Calculated properties

crystal & case & functional & remark & result \\
\hline
SiO$_2$ (amorphous, OH coverage 4.1 nm⁻²) & reaction O-H* + SiI4 → O-SiI3* + HI (first ligand exchange), simulation cell of area 1.45 nm² & transition-state theory on HSE06-D3(BJ)//r²SCAN+rVV10 & r2SCAN+rVV10 missed its lab check on barriers; one patch of a glass that a learned potential made & log10 of the first-order rate constant in s⁻¹ for barrier crossing from the adsorbed state at 400 °C 1.5 \\
otherwise clean Ge(001)-2×1 & reaction PCl2* → PCl* + Cl* (decomposition of an adsorbed fragment; the group's Cl moves to a surface Ge atom that is two bonds from its site, and its P atom bonds to a surface Ge atom that is bonded to its site) at neighbouring atoms of two dimers in one row (Ge-PCl2 and Ge-Cl), 2.56 nm² cell & transition-state theory on RPBE//r²SCAN+rVV10 & r2SCAN+rVV10 missed its lab check on barriers; a spin crossing wasn't calculated & log10 of k in 1/s for the activated step at a temperature of 300 °C 7.3; log10 of k in 1/s for the activated step at a temperature of 400 °C 8.1; log10 of k in 1/s for the activated step at a temperature of 500 °C 8.7 \\
otherwise uncovered AlAs(110) & reaction Cl* + H* → HCl(g) (recombinative desorption) at two bonded surface atoms (Al-Cl and As-H), simulation cell of area 1.36 nm² & transition-state theory on rev-vdW-DF2//r²SCAN+rVV10 & r2SCAN+rVV10 missed its lab check on barriers; the products lie above the transition state & decimal log of the per-second rate constant for surmounting the reaction barrier at 400 °C 3.0; decimal log of the per-second rate constant for surmounting the reaction barrier at 550 °C 4.9; decimal log of the per-second rate constant for surmounting the reaction barrier at 700 °C 6.2 \\
(0001) face of β-Si$_3$N$_4$ bearing 6.0 NH$_2$ and 6.0 NH per 100 Å² & reaction N-H* + SiH3(NEt2) → N-SiH3* + HNEt2 (first ligand exchange), simulation cell of area 1.50 nm² & transition-state theory on HSE06-D3(BJ)//r²SCAN+rVV10 & r2SCAN+rVV10 missed its lab check on barriers & log10 of the first-order rate constant in s⁻¹ for barrier crossing from the adsorbed state at 100 °C -3.5; log10 of the first-order rate constant in s⁻¹ for barrier crossing from the adsorbed state at 200 °C -0.3; log10 of the first-order rate constant in s⁻¹ for barrier crossing from the adsorbed state at 300 °C 1.8; log10 of the first-order rate constant in s⁻¹ for barrier crossing from the adsorbed state at 400 °C 3.3 \\
otherwise H-covered Si(001)-2×1 & reaction Ga(CH3)2* + H* → GaCH3* + CH4(g) (elimination from an adsorbed fragment; the group's CH3 leaves with the other site's H) at the two atoms of one dimer (Ge-Ga(CH3)2 and Ge-H), 2.36 nm² cell & transition-state theory on HSE06-D3(BJ)//r²SCAN+rVV10 & not checked against measurements & decimal log of the per-second rate constant for surmounting the reaction barrier at 400 °C -1.0; decimal log of the per-second rate constant for surmounting the reaction barrier at 600 °C 2.1; decimal log of the per-second rate constant for surmounting the reaction barrier at 800 °C 4.0; decimal log of the per-second rate constant for surmounting the reaction barrier at 1000 °C 5.4 \\
bare (111)-oriented bixbyite In$_2$O$_3$ surface & etch step *OH + *OH → *O + H2O(g) (H2O forming from OH and a neighbouring OH; once the site has reacted with 2 HF), in-plane cell area of 1.78 nm² & transition-state theory on rev-vdW-DF2//r²SCAN+rVV10 & not checked against measurements; the initial surface may have a lower form; the products lie above the transition state & log (base 10) of the elementary rate constant for barrier crossing, in 1/s, at a temperature of 25 °C -9.0; log (base 10) of the elementary rate constant for barrier crossing, in 1/s, at a temperature of 250 °C 0.4; log (base 10) of the elementary rate constant for barrier crossing, in 1/s, at a temperature of 600 °C 5.4 \\
OH/H-terminated GaAs(110) (OH on every top Ga, H on every top As) & etch step *Ga + *OH + HF(g) + NH3(g) → *Ga-F + H2O(g) + NH3(g) (HF turning OH into H2O, with NH3 as the proton's relay), cell area 1.35 nm² & transition-state theory on r²SCAN+rVV10 & not checked against measurements; a lower path may exist; the products lie above the transition state; the surface is metastable, as it has a lower form & log10 of the first-order rate constant in s⁻¹ for reaction of the adsorbed reactant at 25 °C 8.9; log10 of the first-order rate constant in s⁻¹ for reaction of the adsorbed reactant at 250 °C 10.2; log10 of the first-order rate constant in s⁻¹ for reaction of the adsorbed reactant at 600 °C 10.9 \\
otherwise clean InP(111)A (2×2) & reaction Cl* + H* → HCl(g) (recombinative desorption) at two bonded surface atoms (In-Cl and P-H), surface supercell of 1.80 nm² & transition-state theory on HSE06-D3(BJ)//r²SCAN+rVV10 & r2SCAN+rVV10 missed its lab check on barriers; the products lie above the transition state & log10 of k in 1/s for the activated step at a temperature of 400 °C 4.1; log10 of k in 1/s for the activated step at a temperature of 550 °C 5.7; log10 of k in 1/s for the activated step at a temperature of 700 °C 6.9 \\
bare Pt(111) facet & reaction Co(C5H5)(CO)* → Co(C5H5)* + CO* (further dissociation; following CoCp(CO)2 → Co(C5H5)(CO)* + CO*; the grafted Co is bonded to three Pt of the surface), surface supercell of 1.07 nm² & transition-state theory on rev-vdW-DF2//r²SCAN+rVV10 & not checked against measurements; its electronic state is in doubt & log k (base 10, s⁻¹) relative to the beginning of the reaction pathway, T = 100 °C 8.2; log k (base 10, s⁻¹) relative to the beginning of the reaction pathway, T = 200 °C 9.2; log k (base 10, s⁻¹) relative to the beginning of the reaction pathway, T = 300 °C 9.9; log k (base 10, s⁻¹) relative to the beginning of the reaction pathway, T = 400 °C 10.4 \\
bare InAs(110) & reaction WF6 → WF5* + F* (dissociative adsorption), 1.57 nm² cell & transition-state theory on HSE06-D3(BJ)//r²SCAN+rVV10 & r2SCAN+rVV10 missed its lab check on barriers & log₁₀ of the first-order rate constant for reaction from the adsorbed state, in s⁻¹, at 300 °C 5.8; log₁₀ of the first-order rate constant for reaction from the adsorbed state, in s⁻¹, at 400 °C 6.9 \\
clean Si(001)-2×1 & reaction AlCl3(g) → AlCl2* + Cl* (dissociative adsorption; the two halves go to the two atoms of one dimer) at whichever two nearby dimer atoms give the lowest path (bare Si and bare Si), 2.36 nm² cell & transition-state theory on rev-vdW-DF2//r²SCAN+rVV10 & r2SCAN+rVV10 missed its lab check on barriers; the saddle may be that of another motion & log10 of the first-order rate constant in s⁻¹ for barrier crossing from the adsorbed state at 400 °C 10.5; log10 of the first-order rate constant in s⁻¹ for barrier crossing from the adsorbed state at 600 °C 10.9; log10 of the first-order rate constant in s⁻¹ for barrier crossing from the adsorbed state at 800 °C 11.2; log10 of the first-order rate constant in s⁻¹ for barrier crossing from the adsorbed state at 1000 °C 11.4 \\
clean Si(001)-(2×1) with its surface layer replaced by As & reaction In (adatom) + As (top layer) → In (top layer) + As (adatom) (an adatom's exchange into the top layer), surface supercell of 2.36 nm² & transition-state theory on HSE06-D3(BJ)//r²SCAN+rVV10 & not checked against measurements; a higher saddle may lie on the way & log10 of k in 1/s for the activated step at a temperature of 400 °C 0.9; log10 of k in 1/s for the activated step at a temperature of 600 °C 3.5; log10 of k in 1/s for the activated step at a temperature of 800 °C 5.2; log10 of k in 1/s for the activated step at a temperature of 1000 °C 6.3 \\
hydroxylated α-Al$_2$O$_3$ (0001) with terminal and bridging OH densities of 5.1 and 5.1 nm⁻² respectively & reaction O-H* + Si2Cl6 → O-Si(SiCl3)Cl2* + HCl (first ligand exchange; SiCl3 = trichlorosilyl), simulation cell of area 1.37 nm² & transition-state theory on r²SCAN+rVV10 & this method missed its lab check on barriers; a higher saddle may lie on the way & log10 of the first-order rate constant in s⁻¹ for barrier crossing from the adsorbed state at 300 °C 10.3; log10 of the first-order rate constant in s⁻¹ for barrier crossing from the adsorbed state at 400 °C 10.5 \\
bare AlN(10$\bar{1}$0) & reaction GaCl3(g) → GaCl2* + Cl* (dissociative adsorption; GaCl2 goes to the N atom and Cl to the Al atom) at two top atoms that face each other across a trough (bare Al and bare N), surface supercell of 1.23 nm² & transition-state theory on ωB97M-V//r²SCAN+rVV10 & r2SCAN+rVV10 missed its lab check on barriers; other bonds change too & log₁₀ of the first-order rate constant for reaction from the adsorbed state, in s⁻¹, at 1100 °C 12.1; log₁₀ of the first-order rate constant for reaction from the adsorbed state, in s⁻¹, at 1350 °C 12.2; log₁₀ of the first-order rate constant for reaction from the adsorbed state, in s⁻¹, at 1600 °C 12.3 \\
bare ($\bar{1}$11) surface of monoclinic HfO$_2$ & reaction Si2H6 → SiH3* + SiH3* (dissociative adsorption), simulation cell of area 1.31 nm² & transition-state theory on HSE06-D3(BJ)//r²SCAN+rVV10 & r2SCAN+rVV10 missed its lab check on barriers; a barrierless path may exist; a higher saddle may lie on the way & log10 of the first-order rate constant in s⁻¹ for barrier crossing from the adsorbed state at 100 °C 5.6; log10 of the first-order rate constant in s⁻¹ for barrier crossing from the adsorbed state at 200 °C 7.3; log10 of the first-order rate constant in s⁻¹ for barrier crossing from the adsorbed state at 300 °C 8.5; log10 of the first-order rate constant in s⁻¹ for barrier crossing from the adsorbed state at 400 °C 9.3 \\
bare Ta(110) & reaction Ni(CO)4 → Ni(CO)3* + CO* (dissociative adsorption), 1.23 nm² cell & transition-state theory on rev-vdW-DF2//r²SCAN+rVV10 & r2SCAN+rVV10 missed its lab check on barriers & log₁₀ of the first-order rate constant for reaction from the adsorbed state, in s⁻¹, at 100 °C 6.4; log₁₀ of the first-order rate constant for reaction from the adsorbed state, in s⁻¹, at 200 °C 7.8; log₁₀ of the first-order rate constant for reaction from the adsorbed state, in s⁻¹, at 300 °C 8.7; log₁₀ of the first-order rate constant for reaction from the adsorbed state, in s⁻¹, at 400 °C 9.3 \\